Computed values

| compound | symmetry | functional | elastic Debye temperature θD [K] |
|---|---|---|---|
| Sr3CaS4 | P4/mmm | DFT-PBEsol | 358.5 |
| IrPd5 | Amm2 | PET-OMat-S (machine-learned potential) | 267.0 |
| In5GaP3Sb3 | #25 | DFT-r2SCAN | 256.3 |
| AlGa3Ca2 | #8 | DFT-PBEsol | 354.9 |